DFT-r2SCAN gives Ag5CuF8 (space group No. 82) an effective density of states at the valence band edge at room temperature of 1.1e+20 per cm³, an E(VB) − E(VB−1) in the spin channel of the valence-band maximum of 0.23 eV and an absolute energy difference between the majority- and minority-spin VBMs of 0.28 eV.
DFT-r2SCAN predicts that TiAgAl2 (space group No. 123) has a cell volume per atom of 16 Å3/atom.
DFT-r2SCAN predicts that Pd7Pt2 (space group No. 162) has an ε_2^inter(3 eV) of 9.7 and an ε_2^inter(5 eV) of 4.6.
DFT-HSE06 predicts that NaGdO2 (space group No. 141) has a theoretical band-gap energy of 5.4 eV.
DFT-r2SCAN predicts that Li2PbCdF8 (space group No. 65) has a valence-band separation E_v1 − E_v2 of 0.37 eV.
r2SCAN+U gives MnTiTeO6 (space group No. 163) a largest sphere-integrated spin magnetic moment of 4.35 μ_B, an avg. spin splitting (VBM − 1 eV to VBM) of 0.011 eV, an avg. spin splitting (CBM to CBM + 1 eV) of 0.006 eV and an energy of the most stable non-altermagnetic spin configuration with respect to the most stable altermagnetic one of 0.0 meV per magnetic atom.
r2SCAN shifted to the HSE06 gap gives RbPuV2O8 (space group C2/m) a theoretical E_onset − E_g of 0.19 eV, an E_onset (direct absorption, α = 10/μm) of 3.98 eV, a direct optical absorption coefficient α at λ = 589 nm of 0.00 per μm and a η_max of an ideal 0.5 μm thick solar cell (direct transitions only) of 6.4 %.
r2SCAN+U gives PbMnNpO5 (space group No. 2) a heat of formation of -2.4 eV per atom.
DFT-r2SCAN predicts that InZr4S8 (space group No. 216) has a 5s orbital population per In atom (occupied states) of 1.1, an In 5s-band center vs. E_F (occupied states) of -7.36 eV, a 5p orbital population per In atom (occupied states) of 1.4, a 4d orbital population per Zr atom (occupied states) of 2.7, a 3p orbital population per S atom (occupied states) of 4.6 and a S 3p-band center vs. E_F (occupied states) of -4.21 eV.
r2SCAN+rVV10 shifted to the HSE06 gap predicts that CsMgRuCl6 (space group No. 149) has an index of refraction at 589 nm for light polarized perpendicular to the c-axis of 1.84 and a refractive index n_c at 589 nm of 1.79.
DFT-HSE06 predicts that Sr3Ge2B6O16 (space group No. 2) has a theoretical band-gap energy of 6.6 eV.
DFT-r2SCAN predicts that Ca2Ni6As5 (space group No. 139) has an ε_2^inter(0.5 eV) of 59, an ε_2^inter(0.75 eV) of 32, an ε_2^inter(1 eV) of 24, an ε_2^inter(1.25 eV) of 19, an ε_2^inter(1.5 eV) of 18 and an ε_2^inter(2 eV) of 12.
DFT-r2SCAN gives Ba2Rh5Ga4 (space group No. 69) a cell volume per atom of 20 Å3/atom.
DFT-r2SCAN gives YPt4Zn (space group No. 216) a bare intraband plasma frequency ħω_p of 4.30 eV, a position of the lowest plasmon resonance of 10.43 eV, a fraction of incident sunlight absorbed by an opaque specimen of 40 %, a visible light transmittance of a 10 nm film of 17 % and a mean imaginary part of the interband dielectric function from 800 to 2500 nm of 39.
DFT-r2SCAN gives Ta2V2AuC3 (space group No. 194) a magnetic moment of 0.0 μB/atom.
DFT-r2SCAN gives KCoCrSe3 (space group No. 11) an average Bader volume per K atom of 21.7 Å^3, an average Bader volume per Co atom of 12.8 Å^3, an average Bader volume per Cr atom of 11.0 Å^3 and an average Bader volume per Se atom of 32.1 Å^3.
DFT-r2SCAN predicts that Sc6PdAg5 (space group No. 65) has an average Bader volume per Sc atom of 11.9 Å^3, an average Bader volume per Pd atom of 28.1 Å^3 and an average Bader volume per Ag atom of 27.0 Å^3.
DFT-HSE06 predicts that InSnF3 (space group No. 11) has a theoretical band-gap energy of 2.2 eV.
DFT-HSE06 predicts that FrPtTeO6 (space group No. 149) has a max abs(m) in Pt atomic spheres of 0.33 μ_B and a max abs(m) in O atomic spheres of 0.21 μ_B.
DFT-r2SCAN gives Pt5In3 (space group No. 65) an optical reflectivity R at 450 nm of 55 %, an optical reflectivity R at 550 nm of 60 %, an optical reflectivity R at 633 nm of 57 % and an optical reflectivity R at 650 nm of 57 %.
DFT-r2SCAN predicts that SrAu5In (space group No. 119) has a mean Bader charge on strontium atoms of 1.47 e, a mean Bader charge on gold atoms of -0.46 e and a mean Bader charge on indium atoms of 0.83 e.
DFT-r2SCAN predicts that Pd2Ag5Au2 (space group No. 2) has a real dielectric function ε_1(633 nm) of -8.3 and an imaginary part of the dielectric function at 633 nm of 11.
DFT-r2SCAN predicts that V5Mn (space group No. 74) has a 3d orbital population per V atom (occupied states) of 4.0, a V 3d-band center vs. E_F (occupied states) of -1.46 eV, a 3d orbital population per Mn atom (occupied states) of 5.9 and a Mn 3d-band center vs. E_F (occupied states) of -2.08 eV.
DFT-r2SCAN gives Rb3Pr2NdO6 (space group No. 12) an electron density-of-states effective mass of 1.4 m0, an electron effective density of states (Nc) at room temperature of 4e+19 per cm³, an energy of the next conduction band above the lowest one of 0.71 eV, a hole effective mass of 3.2 m0, a hole density-of-states effective mass of 12 m0 and an effective density of states at the valence band edge at room temperature of 1e+21 per cm³.